Computed values

AlCsTeS [C2] was studied in HSEsol, where its net moment equals 0.00 μB per atom.
Fe2CaO4 [I-4] was studied in r2SCAN+U, where its net moment equals 0.00 μB per atom.
Os2BaGe2 [I4/mmm] was studied in DFT-r2SCAN, where its net moment equals 0.00 μB per atom.
ThTe3 [P2_1/m] was studied in rev-vdW-DF2, where its net moment equals 0.00 μB per atom.
AlCuCoHf [P3m1] was studied in DFT-r2SCAN, where its net moment equals 0.26 μB per atom.
Within r2SCAN+U+rVV10, VBaHO2 [P4/mmm] is found to have a net moment of 0.00 μB per atom.
CsAsF6 [P3m1] was studied in PBE0, where its net moment equals 0.00 μB per atom.
ordered Mg0.2Zn0.8Te [I-4] was studied in r2SCAN+rVV10, where its net moment equals 0.00 μB per atom.
Within DFT-r2SCAN, GaO2H [I4_1md] is found to have a net moment of 0.00 μB per atom.
Within r2SCAN+rVV10, Mn2Na2OSe2 [I4/mmm] is found to have a net moment of 0.00 μB per atom.
Within r2SCANh, Lu2SrO4 [Fd-3m] is found to have a net moment of 0.00 μB per atom.
Within DFT-PBE, ZrLa2O5 [P2_1/m] is found to have a net moment of 0.00 μB per atom.
Within DFT-PBE, CaSO4 [I4_1/a] is found to have a net moment of 0.00 μB per atom.
VLiS2 [R-3m] was studied in DFT-r2SCAN, where its net moment equals 0.00 μB per atom.
CaNb3O6 [Immm] was studied in DFT-PBEsol, where its net moment equals 0.00 μB per atom.
ordered Hf0.5Zr0.5Pd [Amm2] was studied in DFT-r2SCAN, where its net moment equals 0.00 μB per atom.